Calculated properties

an extra Mo atom in hydrogenated amorphous carbon (a-C:H) with 36% H, charge 0, mean over cells by r²SCAN (remark: the glass is a bond-switching model; an electronic state is unsure) => network deformation energy of the glass in the initial configuration of the diffusion hop 4.96 eV